Computed values

Formula, Space group, System, Functional, Remark, Result
Al5O8, P63mc, "(10-13) surface plane, outermost layer 2 O, subsurface Al, 4 O (out of AlO6) and AlO2", r2SCAN meta-GGA, -, work function 7.2 eV
β-Ga2O3, C2/m, C on O's site next to a vacancy of O, HSE06 hybrid DFT, the host may rearrange around C_O–v_O(+4), transition level above valence band (+4/+2) 1.69 eV; transition level below conduction band (+4/+2) 2.50 eV
Mg2InPN4, Pmn21, Zn on In's site, r2SCAN with HSE06 band edges, further charges may be stable, emission width at 300 K (electron capture at charge 0) 0.50 eV
Si1.5Ge1.5N4, P63/m, statistically disordered mixed crystal, r2SCAN meta-GGA, -, mixing energy 8.6 meV/atom; interaction parameter 0.080 eV per shared site; density 4.34 g/cm³; volume above Vegard's law -0.2 %